First-principles data

Task: estimate the r²SCAN result for intermetallic Sc4Au3Sn (R-3m, No. 166).
Answer: shear modulus 26.5 GPa, tensile modulus 72.1 GPa, Poisson's coefficient ν 0.36, ρ_calc 9.05 g/cm^3, bulk modulus −V(∂P/∂V) 82.9 GPa and universal anisotropy 2.2

Task: estimate the r²SCAN result for Sr2CuIO6 (I4/m).
Answer: 3d-projected electron count per Cu site in the occupied bands 9.5, Cu 3d-band center vs. EF (occupied states) -1.39 eV, 5p-projected electron count per I site in the occupied bands 1.6, I 5p-band center vs. EF (occupied states) -8.29 eV, 2p-projected electron count per O site in the occupied bands 5.0 and O 2p-band center vs. EF (occupied states) -4.37 eV

Q: What does r²SCAN give for Ni2RuIr2 (Immm)?
A: The mean interband ε″ (800–2500 nm) is 91.

Q: What does r²SCAN give for zinc arsenide (ZnAs) (P-1, No. 2)?
A: The magnitude of the As quadrupole coupling constant is 172 MHz and the highest As NQR frequency is 86.3 MHz.

Q: What does r2SCAN+rVV10 give for CsSrSbCl6 (P312)?
A: The Cl-site Vzz is 9.78 ×10²¹ V/m², the quadrupole asymmetry parameter for chlorine is 0.24, the magnitude of the Cl quadrupole coupling constant is 19.3 MHz and the highest Cl NQR frequency is 9.75 MHz.

Q: What does r²SCAN give for intermetallic Ag3Zn7Ga (P3m1, No. 156)?
A: The real part of the relative permittivity at 633 nm is -28 and the ε2 at 633 nm is 24.

Task: estimate the r2SCAN+rVV10 result for cesium holmium neptunium sulfide (Cs3Ho3NpS8) (R-3m, No. 166).
Answer: average net Bader charge per Cs atom 0.81 e, average net Bader charge per Ho atom 1.97 e, average net Bader charge per Np atom 2.04 e and average net Bader charge per S atom -1.30 e

Q: What does r²SCAN give for tantalum tungsten carbide (TaWC) (P3m1, No. 156)?
A: The shear modulus is 173 GPa, the tensile modulus is 434 GPa, the Poisson's coefficient ν is 0.26, the ρ_calc is 15.9 g/cm^3, the bulk modulus −V(∂P/∂V) is 300 GPa and the universal anisotropy is 0.23.